low-density a-InGaZnO4 (ρ = 5.24 g/cm³), O atom (neighbours Ga at 1.82 Å (which has 3 O), Zn at 1.92 Å (4 O), In at 2.24 Å (6 O); 1.96 Å from the defect) at an O vacancy (charge +1; the missing O was bonded to 1 Ga and 2 Zn; nearest metals Ga at 1.5 Å, Zn at 1.8 Å, Zn at 2.1 Å, Zn at 3.4 Å and Ga at 3.6 Å)
functional: r²SCAN
remark: not checked against measurements; a learned potential made the glass; this form is never the stable one in HSE06
isotropic ¹⁷O hyperfine constant a_iso: -48.5 MHz
smallest-magnitude principal value of the ¹⁷O hyperfine tensor: -35.6 MHz
intermediate-magnitude principal value of the ¹⁷O hyperfine tensor: -35.8 MHz
¹⁷O hyperfine tensor eigenvalue of greatest magnitude: -74.0 MHz